At the PBE0-D3(BJ)//ωB97X-D3(BJ) level, the reaction SnHF(g) → SnF(g) + H(g) (remark: not checked against measurements) shows a bond dissociation energy at 0 K of 2.45 eV. At the HSE06 on r²SCAN geometries level, Mg interstitial at an a-type TED in GaN (gallium nitride) [P6₃mc] (Burgers vector 1/3⟨11-20⟩, line along [0001], glide plane (1-100), core structure: 8 ring, one defect per 10.4 Å of line) (remark: not checked against measurements) shows a most stable charge state (at the core, Fermi level at mid-gap) of 0.00 e, a most stable charge state (in the bulk, Fermi level at mid-gap) of 2 e, a transition level above the bulk valence band (+2/0, at the core) of 1.58 eV, a transition level above the bulk valence band (0/-1, at the core) of 2.30 eV and a transition level above the bulk valence band (-1/-2, at the core) of 2.33 eV. At the DD-r²SCAN level, Ge on Si's site next to a vacancy of Si in diamond cubic Si [Fd-3m] (net spin 1 μB at charge +1 and 0 μB at charge 0) (remark: the spin is unsure; a lower electronic state was found; from an extrapolated curve; such values missed their lab check) shows a relaxation energy (charge +1, from the geometry of charge 0) of 0.32 eV and a Huang Rhys factor (charge +1, from the geometry of charge 0) of 22. According to ωB97M(2)//PBE0-D3(BJ), the gas-phase reaction TeBr2 + NH3 → TeBr(NH2) + HBr (remark: not checked against measurements; the barrier from the reactants' complex may be much higher) has an activation enthalpy at 298 K (one step, from separated reactants) of 112.2 kJ/mol. According to RPBE//rev-vdW-DF2, the elementary step RuO(OH)* + * → RuO₂* + H* on Ru(0001) (remark: this method puts whole depositions too far uphill) has a reaction energy (each species adsorbed separately) of 0.18 eV. At the r2SCAN meta-GGA level, an O atom (bonded to 4 In; 3.26 Å from the defect) at interstitial H (charge -1; as H on metal; nearest metals In at 1.9 Å, In at 2.0 Å, Ga at 2.6 Å, Ga at 3.1 Å and In at 3.1 Å) in amorphous In-Ga-Zn oxide (In:Ga:Zn = 2:2:1) (remark: not checked against measurements; a learned potential made the glass; usually not the lowest form at this charge; without the cell's charged background, about 0.2 eV higher per unit of positive charge; with the core hole its sign may differ) shows an initial-state O 1s binding-energy shift (relative to its element's mean in the defect-free film) of -0.01 eV and an initial-state O 1s binding-energy shift (relative to the same atom without the defect) of 0.04 eV. According to PBE0-D3(BJ)/SMD//B3LYP-D4 with no outer waters, the aqueous conversion of [Sb(C2O4)(OH)(H2O)] (distorted seesaw, singlet, ligand bound by 2 carboxyl O) to [Sb(C2O4)(OH)] (trigonal pyramidal, singlet, ligand bound by 2 carboxyl O) (balanced by liquid water; ligand, in any protonation state: oxalate) (remark: not checked against measurements) has a standard Gibbs energy change at 25 °C of 9.3 kJ/mol. At the r²SCAN+rVV10 level, a free-standing (100) film of 6 cation layers cut from θ (C2/m) Al2O3 (indexed on a 11.8 × 2.9 × 5.6 Å cell, 2×1 cell, with 2 H2O taken up on each face per 33 Å² cell) (remark: not checked against measurements) shows a mean bond length of H2O bound to 1 cation (at the surface) of 1.98 Å and a mean Bader charge of H2O bound to 1 cation (at the surface) of -0.05 e. According to DD-r²SCAN, the complex formed by a silicon substitutional on indium and an oxygen vacancy defect in bixbyite indium oxide (lowest-energy structure taken separately for each charge) (remark: not checked against measurements) has a relaxation volume (charge +3, Fermi level at the valence band top) of -3.5 Å³, a relaxation volume (charge +3, Fermi level at the conduction band bottom) of 13.6 Å³, a slope of the formation energy with tensile biaxial strain in the (001) plane (charge +3, Fermi level at the valence band top, minimum over orientations) of 5 meV/%, a slope of the formation energy with tensile biaxial strain in the (001) plane (charge +3, Fermi level at the valence band top, maximum over orientations) of 69 meV/%, a slope of the formation energy with tensile strain under uniaxial stress along [110] (charge +3, Fermi level at the valence band top, minimum over orientations) of -54 meV/% and a slope of the formation energy with tensile strain under uniaxial stress along [110] (charge +3, Fermi level at the valence band top, maximum over orientations) of 91 meV/%. According to r²SCAN-D4/SMD//B3LYP-D4 with no outer waters, the octahedral-to-trigonal-bipyramidal conversion [SnF(OH)₃(H₂O)₂] → [SnF(OH)₃(H₂O)] in water (both S = 0) (atom balance closed with H2O(liq)) (remark: not checked against measurements) has a standard Gibbs energy change at 25 °C of 16.6 kJ/mol. According to TASK, an N dangling bond (backed by two Si and one Ga) near the interface of Si3N4 on the polar faces of Al0.25Ga0.75N (1.1 Å into the amorphous Si3N4 from interface 1, the metal face, (0001), of Al0.25Ga0.75N against Si3N4) (remark: one site in one model; the same calculation in HSE06 missed its lab check) has an effective correlation energy U (charge 0) of 0.62 eV. According to harmonic transition-state theory on r²SCAN+rVV10//rev-vdW-DF2, the reaction Mo(CH2CHCH2)Cp(CO)2* → Mo(cyclo[CCHCHCHCH])(CH2CHCH2)(CO)2* + H* on Mo(110) precovered with 1.1 (Cp) per nm² (simulation cell of 1.75 nm² in the surface plane) (remark: the same calculation in rev-vdW-DF2 missed its lab check on clean surfaces' barriers; it may split as it lands; may be too fast, as any rise to the separated fragments isn't counted) has a log10 of the forward rate constant in s⁻¹ (200 °C) of 3.9, a log10 of the forward rate constant in s⁻¹ (300 °C) of 5.4 and a log10 of the forward rate constant in s⁻¹ (400 °C) of 6.5. At the r²SCAN ΔSCF on r²SCAN+rVV10 geometries level, an N atom (in C4H12NOSi; bonded to 2 C and Si; accepting an H bond from O) of the adsorbed product of the step O-SiH2(NEt2)* + N2O → O-SiH(NEt2)(OH)* + N2 (earlier: SiH2(NEt2)2 binds at O-H and loses NEt2 as HNEt2) on α-cristobalite SiO₂(101) surface with 4.9 single silanol groups per nm² (adsorbate coverage of 0.61 per nm²) (remark: not checked against measurements; the product may have lower forms) shows a core-level N 1s binding-energy shift (relative to N bonded to 2 C and Si in gaseous SiH2(NEt2)2) of 0.47 eV, an initial-state part of the N 1s shift (relative to N bonded to 2 C and Si in gaseous SiH2(NEt2)2) of 1.03 eV and a final-state (screening) part of the N 1s shift (relative to N bonded to 2 C and Si in gaseous SiH2(NEt2)2) of -0.56 eV. At the DFT (PBEsol) level, lutetium-doped wurtzite Al₀.₇₅Sc₀.₂₅N (12.5% of cation sites) (zero stress, one Al₃₀Sc₁₂Lu₆N₄₈ SQS supercell, coherent switching path through the planar layered-hexagonal structure) (remark: the same calculation in r2SCAN+rVV10 missed its lab check; real films switch at far lower fields) shows an intrinsic coercive field from the path's steepest slope (forward) of 9.8 MV/cm and an intrinsic coercive field from the path's steepest slope (backward) of 9.6 MV/cm. At the r²SCAN+rVV10 level, NH₃ adsorbed at the fluorinated (10-10) face of wurtzite ZnO, 11.9 F per square nanometre (coverage 0.75 × 10¹⁴ cm⁻², molecular state) (remark: the surface is metastable, as it has a lower form; a bond of the surface opens) shows a shortest bond from adsorbate N to surface Zn of 2.01 Å, a shortest hydrogen bond (N-H···F, from the adsorbate's H to the acceptor) of 2.10 Å and a largest change in N-H bond length on adsorption of 0.009 Å. At the HSE06 on r²SCAN geometries level, a Ga atom (bonded to 4 O; 3.95 Å from the defect) at an O vacancy holding two H (charge +2; as one H on metal and a hydroxyl; the missing O was bonded to 2 In and 1 Zn; nearest metals In at 2.1 Å, In at 2.1 Å, Zn at 2.6 Å, Zn at 3.6 Å and Zn at 3.6 Å) in a-InGaZnO₄ at a low density of 5.53 g/cm³ (remark: such values missed their lab check; a learned potential made the glass) shows a quadrupole coupling C_Q of ⁷¹Ga of -25.7 MHz. According to scalar-relativistic CCSD(T), an isolated pair of neutral Ir and Au atoms (lowest electronic state found, relative to the separate atoms) (remark: not checked against measurements; lacks spin-orbit coupling, which matters here; less sure, as one determinant describes the pair poorly) has an interaction energy (1.6 Å apart) of 20.75 eV and an interaction energy (1.8 Å apart) of 7.047 eV. According to ωB97M-V//ωB97X-D3(BJ), the gas-phase dissociative ionization e⁻ + Ta(NEt2) → Ta⁺ + NEt2 + 2 e⁻ (remark: not checked against measurements; an atom's spin-orbit lowering may be too small) has a thermochemical threshold energy at 0 K of 11.07 eV. According to DD-PBE0, interstitial H in amorphous In-Ga-Zn oxide (In:Ga:Zn = 2:1:1) (171-atom sample no. 3) (remark: a learned potential made the glass; not checked against measurements) has a transition level below conduction band (+1/-1, between each charge's most stable site, counting only the hydride at -1) of -0.73 eV and a transition level below conduction band (+1/-1, between each charge's most stable site) of -0.50 eV. At the r²SCAN-D4//PBE0-D3(BJ) level, the gas-phase reaction V(iBu)4 → V(iBu)3 + iBu shows a bond dissociation enthalpy at 298 K of 181.5 kJ/mol. At the r2SCAN meta-GGA level, polar Pca2₁ HfO₂ with cation-site fractions of 6.25% Y and 6.25% Nb (biaxially strained (+2%) (001) film, one Hf₂₈Y₂Nb₂O₆₄ special quasi-random supercell, monodomain state, direction 1 the long axis and direction 3 the polar axis, with P measured from fluorite) (remark: not checked against measurements) shows a piezoelectric constant d33,f of a clamped film (along its normal) of -6.60 pm/V. At the r2SCAN meta-GGA level, an O atom (bonded to 2 Ga and 1 Zn; 3.11 Å from the defect) at interstitial H (charge -1; as H on metal; nearest metals Zn at 1.7 Å, Ga at 1.7 Å, Zn at 3.1 Å, Ga at 3.2 Å and Zn at 3.2 Å) in amorphous ternary oxide containing gallium and zinc in a mole ratio of 5 to 1 (remark: such values missed their lab check; a learned potential made the glass; usually not the lowest form at this charge; includes a lasting rearrangement of the glass) shows a quadrupole coupling C_Q of ¹⁷O of 4.76 MHz and a field-gradient asymmetry η of 0.39. At the PBE0-D3(BJ)//ωB97X-D3(BJ) level, gaseous Ta(NEt2)2⁺ (singlet, rearranged, cation of: bis(diethylamido)tantalum) (remark: a ground state's spin is unsure) shows an electronic energy of the triplet relative to the singlet of 0.00 eV. At the r²SCAN+rVV10//rev-vdW-DF2 level, the reaction WHCp2* → WH(Cp)* + (Cp)* on W(110) (remark: this method puts whole depositions too far uphill) shows a reaction energy (each species adsorbed separately) of -0.44 eV. According to B2GP-PLYP-D3(BJ)//ωB97X-D3(BJ), the gas-phase ion-pair formation e⁻ + Zn(OH)(Me-amd) → Zn(OH)⁻ + Me-amd⁺ (rearranged) + e⁻ (Me-amd: N,N'-dimethylacetamidinato) (remark: not checked against measurements) has a thermochemical threshold energy at 0 K of 10.34 eV. According to HSE06 (partly with r²SCAN force constants) + Boltzmann transport (3- and 4-phonon and isotope scattering), bromellite (beryllium oxide) (T = 300 K, BTE-RTA) has a phonon frequency (below which 10% of the heat is carried) of 2.6 THz, a phonon frequency (below which 50% of the heat is carried) of 11 THz and a phonon frequency (below which 90% of the heat is carried) of 16 THz. According to transition-state theory on r²SCAN+rVV10 with RPBE's prefactor, a single Ru adatom on fcc Co(100) (remark: this method missed its lab check on barriers) has a rate per path of hopping in the easiest direction (25 °C) of 0.37 s⁻¹, a rate per path of hopping in the easiest direction (100 °C) of 140 s⁻¹, a rate per path of hopping in the easiest direction (250 °C) of 130000 s⁻¹ and a rate per path of hopping in the easiest direction (400 °C) of 5.4e+06 s⁻¹. According to RPBE//r²SCAN+rVV10, the reaction CoCp2 → C10H9Co* + H* (by C-H scission; CoCp2 = bis(cyclopentadienyl)cobalt) on bare Cu(111) slab (lateral cell area: 0.88 nm²) (remark: r2SCAN+rVV10 missed its lab check on barriers) has an activation barrier (from the adsorbed state) of 1.34 eV and a transition-state energy (relative to the separated reactants) of 1.37 eV. According to transition-state theory on PBEsol with r²SCAN+rVV10's prefactor, one adsorbed Ir atom on the bare (100) surface of MgO (remark: the same calculation in r2SCAN+rVV10 missed its lab check on barriers) has a rate per path of hopping in the easiest direction (25 °C) of 8.7 s⁻¹, a rate per path of hopping in the easiest direction (100 °C) of 1500 s⁻¹, a rate per path of hopping in the easiest direction (250 °C) of 550000 s⁻¹ and a rate per path of hopping in the easiest direction (400 °C) of 1.4e+07 s⁻¹. According to r²SCAN on r²SCAN+rVV10 geometries, a Zr atom (bonded to 4 Cl, and to 3 N of the surface) of intact adsorbed ZrCl4 on bare (0001) face of beta-Si₃N₄ (adsorbate coverage of 0.67 per nm²) (remark: the surface is metastable, as it has a lower form) has a Bader charge of Zr (ground state) of 2.41 e. According to ωB97X-D3(BJ), gaseous GeH2F2⁺ (doublet, cation of: difluorogermane) has a Hirshfeld charge on the Ge atom of 0.87 e, a least positive Hirshfeld charge on one H atom of 0.10 e, a most positive Hirshfeld charge on one H atom of 0.25 e, a Hirshfeld charge on each F atom of -0.11 e, a Hirshfeld spin population on the Ge atom of 0.21 and a lowest Hirshfeld spin population on one H atom of 0.05. At the PBE0-D3(BJ) level, the gas-phase reaction InH2(SiMe3) → InH2 + SiMe3 shows a In-Si distance to the leaving ligand in the reactant of 2.589 Å, a total Wiberg-Mayer bond order to the leaving ligand of 0.92, a relaxed force constant of the bond that breaks of 115 N/m, a Bader charge on the leaving ligand in the reactant of -0.03 e and an electronic dissociation energy to unrelaxed fragments of 261 kJ/mol.